Au3SbSeTe3 (space group R3m, rhombohedral) by HSE -> theoretical Eg 0.00 eV
chalcopyrite ZnSnN2 by HSE -> theoretical Eg 1.23 eV
Ag2Ga2S3Te (space group C2, monoclinic), under biaxial strain of +1.5% in the (010) plane, other dimensions fixed by GGA-PBEsol -> theoretical Eg 0.64 eV
zinc-blende BeS (space group F-43m), -3% biaxial strain in the (001) plane by HSE -> theoretical Eg 3.83 eV [measured: unstrained BeS (F-43m): band gap = 5.5 eV]
TaMoGe2Si2 (space group C2/m, monoclinic) by AM05 -> theoretical Eg 0.00 eV
Si (space group C2/m, monoclinic) by HSE -> theoretical Eg 0.83 eV [measured: Si (adamantine, Fd-3m): band gap = 1.12 eV (300 K)]
HfRuCuSi2 (space group I-4m2, tetragonal), biaxial ε∥ = +1.5%, (001) plane by GGA-PBEsol -> theoretical Eg 0.00 eV
CaWO4 (space group I4_1/a, tetragonal), biaxial ε∥ = +0.75%, (001) plane by r²SCAN -> theoretical Eg 4.61 eV
MnAu2 (space group I4/mmm, tetragonal), with the lattice vectors of TiAu2 by PBEsol+SOC -> theoretical Eg 0.00 eV
BaZnMgTe3 (space group Cmcm) by r²SCAN -> theoretical Eg 0.77 eV
CaMg3H4N4 (space group P2, monoclinic) by RS-DDH -> theoretical Eg 4.33 eV
BSi2P (space group I-42d, tetragonal), pressure: 4 GPa by M06-SX -> theoretical Eg 0.83 eV
Rb2PdClF2Br (space group Amm2) by HSE -> theoretical Eg 3.09 eV
SrNbO3 (space group Imma, orthorhombic) by TM -> theoretical Eg 0.00 eV
KInMo2O8 (space group P-3m1, trigonal) by HSE -> theoretical Eg 5.68 eV
Na2InYIBr5 (space group P1, triclinic) by HSE -> theoretical Eg 3.94 eV